Calculated properties

When AgAl3 (space group P63/mmc, #194) is calculated with GGA-PBE, the DOS within ~0.2 eV of E_F is 0.451 states/eV per atom.

We ran r²SCAN on Nb3Co3SnGeSi2 (space group Pm, #6) (+2% uniaxial strain along [100], other dimensions held) (remark: doubtful: the cells may differ in a second way, such as a distortion that only some of them made, so their differences needn't come from the stated change) and found that its DOS within ~0.2 eV of E_F is 0.817 states/eV per atom, its strain energy is 3.009 meV atom⁻¹ and its applied uniaxial stress (σ > 0 for tension) is 3.137 GPa.

We ran GGA-PBEsol on an atomically thin sheet of FeBr2 and found that its DOS within ~0.2 eV of E_F is 0.851 states/eV per atom, its near-E_F spin polarization is -100 % and its largest local spin magnetic moment μ_spin is 3.450 μ_B.

When CoPt3GeSi3 (space group Pm, #6) (-0.75% uniaxial strain along [100]) is calculated with GGA-PBE, the DOS within ~0.2 eV of E_F is 0.306 states/eV per atom, the strain energy is 0.464 meV atom⁻¹ and the applied uniaxial stress (σ > 0 for tension) is -1.401 GPa.

When Fe4Co (space group R-3m, #166) (-1.2% biaxial strain in the (0001) plane) is calculated with rSCAN (remark: doubtful), the DOS within ~0.2 eV of E_F is 1.548 states/eV per atom.

When Al3GaN2As2 (space group Fmm2, #42) is calculated with r2SCAN+rVV10, the DOS within ~0.2 eV of E_F is 0.122 states/eV per atom.

When Y3Cu2 (space group P63/m, #176) (+3% biaxial strain in the (11-20) plane, other dimensions held) is calculated with GGA-PBEsol, the DOS within ~0.2 eV of E_F is 1.159 states/eV per atom, the strain energy is 15.75 meV atom⁻¹ and the ⟨σ_∥⟩ (tension positive) is 3.567 GPa.

We ran r²SCAN on IrWO5 (space group Amm2, #38) and found that its DOS within ~0.2 eV of E_F is 0.234 states/eV per atom.